RuAl (space group Pm3̄m, No. 221), Ta substitutional on Al (Ta_Al), chemical potentials bounded by the elemental phases or spontaneous vacancy formation, competing compounds not considered; RPBE on r2SCAN geometries (remark: not checked against measurements); solution energy (Ru-rich, Ta from bulk Ta): -1.73 eV; solution energy (Al-rich, Ta from bulk Ta): -0.46 eV
an extra Ru atom in amorphous SiBCN with 8% H, charge +2, Fermi level at mid-gap, mean over cells' lowest sites; r²SCAN (remark: not checked against measurements; the glass is a bond-switching model; the guest binds to a flaw of the glass in some cells; the glass settled further in some cells); solution energy (against bulk Ru): 2.40 eV; solution energy (against a free Ru atom): -3.87 eV
extra potassium atom in a borosilicate glass with four B to 15 Si atoms, charge q = +1, EF − E_VBM = Eg/2, mean of the per-cell minimum-energy sites; PBEsol on r2SCAN geometries (remark: not checked against measurements; the glass is a bond-switching model); solution energy (against bulk K): -2.17 eV; solution energy (against a free K atom): -3.10 eV
TiSi₂ (space group Fddd, No. 70), F bound to the Ti vacancy, F neighbouring 1 Si and 1 Ti, vacancy creation included, F from HF precursor giving off H₂, Ti removed to its elemental phase; PBEsol on rescaled r2SCAN geometries (remark: not checked against measurements); solution energy (without zero-point energy): 5.15 eV; solution energy (with zero-point energy from r2SCAN): 5.09 eV
NiAl (space group Pm3̄m, No. 221), Pd substitutional on Ni (Pd_Ni); optB86b-vdW on r2SCAN geometries (remark: not checked against measurements); solution energy (against bulk Pd and bulk Ni): -0.18 eV
interstitial Ga in a-SiOₓ with stoichiometry parameter x = 1.5, charge q = +3, EF − E_VBM = Eg/2, mean of the per-cell minimum-energy sites; PBEsol on r2SCAN geometries (remark: not checked against measurements; the glass is a bond-switching model; charge or spin leaves the guest in some cells); solution energy (against bulk Ga): 6.69 eV; solution energy (against a free Ga atom): 3.63 eV
K interstitial in a-Si₃N₄, charge q = +1, EF − E_VBM = Eg/2, mean of the per-cell minimum-energy sites; r²SCAN (remark: not checked against measurements; a learned potential made the glass; the guest binds to a flaw of the glass in some cells; the glass settled further in some cells); solution energy (against bulk K): -0.66 eV; solution energy (against a free K atom): -1.51 eV
Ni₂Si (space group Pnma, No. 62), O interstitial (Oᵢ), energetically preferred site, O with 2 Si and 4 Ni neighbors, referenced to O₂ gas; r2SCAN+rVV10 on rescaled r2SCAN geometries (remark: not checked against measurements); solution energy (without zero-point energy): -0.01 eV; solution energy (with zero-point energy from r2SCAN): 0.00 eV
K interstitial in a-ZrO₂, charge q = +1, EF − E_VBM = Eg/2, mean of the per-cell minimum-energy sites; DD-PBE0 on r2SCAN geometries (remark: not checked against measurements; a learned potential made the glass); solution energy (against a free K atom): -2.17 eV
Ti₂AlC (space group P6₃/mmc, No. 194), B bound to the C vacancy, B coordinated by 6 Ti, vacancy formation energy included, referenced to α-rhombohedral B and elemental C; r2SCAN+rVV10 on rescaled r2SCAN geometries (remark: not checked against measurements); solution energy (without zero-point energy): 1.58 eV
interstitial Sn in a-SiOₓ with stoichiometry parameter x = 1.5, in the 0 charge state, mean over the most stable site of each cell; HSE06 on r2SCAN geometries (remark: not checked against measurements; the glass is a bond-switching model); solution energy (against a free Sn atom): -0.45 eV
Mo (space group Im3̄m, No. 229), substitutional Fe (Fe_Mo); RPBE on r2SCAN geometries (remark: not checked against measurements); solution energy (against bulk Fe): 0.56 eV
hydrogenated amorphous silicon-carbon alloy (a-SiC:H) with 42 at.% H (model composition Si₄₀C₄₄H₆₀), one He atom, at the minimum-energy site of one simulation cell, centre 2.42 Å from the closest atom of the guest-free glass, closest contact He···H = 2.44 Å; r2SCAN on r2SCAN+rVV10 geometries (remark: not checked against measurements; the glass is a bond-switching model); solution energy (from the free gas, negative if bound): 0.04 eV
CuAl2 (space group I4/mcm), Fe on Cu's site, rich limits set by the pure elements or spontaneous vacancies, ignoring other compounds; optB86b-vdW on r2SCAN geometries (remark: not checked against measurements); solution energy (Cu-rich, Fe from bulk Fe): -0.25 eV; solution energy (Al-rich, Fe from bulk Fe): -0.73 eV
V₂N (space group P3̄1m, No. 162), W interstitial (Wᵢ); r²SCAN (remark: not checked against measurements; it pushes an atom of V off its site); solution energy (against bulk W): 6.47 eV
TiAl3 (space group I4/mmm), C trapped at a vacancy of Ti, C next to 4 Al and 1 Ti, including the vacancy's formation, C taken from CH4 with release of H2, removed Ti referred to the pure element; RPBE on rescaled r2SCAN geometries (remark: not checked against measurements; a site further from the vacancy may bind it more); solution energy (without zero-point energy): 4.67 eV; solution energy (with zero-point energy from r2SCAN): 4.12 eV
added Sr atom in a-SiCN:H (H content 39 at.%), in the 0 charge state, mean over the most stable site of each cell; DD-PBE0 on r2SCAN geometries (remark: not checked against measurements; the glass is a bond-switching model); solution energy (against a free Sr atom): -2.27 eV
an extra Li atom in amorphous InGaZnO4, charge +1, Fermi level at mid-gap, mean over cells' lowest sites; r2SCAN+rVV10 on r2SCAN geometries (remark: not checked against measurements; a learned potential made the glass); solution energy (against bulk Li): -3.55 eV; solution energy (against a free Li atom): -5.17 eV
Ti₅Si₃ (space group P6₃/mcm, No. 193), Sn substitutional on Ti (Sn_Ti), most stable of the symmetry-inequivalent sites; optB86b-vdW on r2SCAN geometries (remark: not checked against measurements); solution energy (against bulk Sn and bulk Ti): 2.05 eV
Cu interstitial in a-Ge₂As₃Se₅, charge q = +1, EF − E_VBM = Eg/2, mean of the per-cell minimum-energy sites; HSE06 on r2SCAN geometries (remark: not checked against measurements; a learned potential made the glass; the guest binds to a flaw of the glass in some cells); solution energy (against a free Cu atom): -3.09 eV
Ru interstitial in a-Ta₂O₅, in the 0 charge state, mean over the most stable site of each cell; PBEsol on r2SCAN geometries (remark: not checked against measurements; a learned potential made the glass); solution energy (against bulk Ru): 2.46 eV; solution energy (against a free Ru atom): -5.30 eV
Ti₂N (space group P4₂/mnm, No. 136), Mo interstitial (Moᵢ); PBEsol on r2SCAN geometries (remark: not checked against measurements; a lower, disordered structure isn't counted); solution energy (against bulk Mo): 5.87 eV
OsAl (space group Pm3̄m, No. 221), F bound to the Os vacancy, F coordinated by 2 Al, vacancy formation energy included, F referenced to F₂ gas and removed Os to elemental Os; r2SCAN+rVV10 on rescaled r2SCAN geometries (remark: not checked against measurements); solution energy (without zero-point energy): -0.54 eV; solution energy (with zero-point energy from r2SCAN): -0.54 eV
Al3Sc (space group Pm-3m), La on Sc's site; PBEsol on r2SCAN geometries (remark: not checked against measurements); solution energy (against bulk La and bulk Sc): 1.17 eV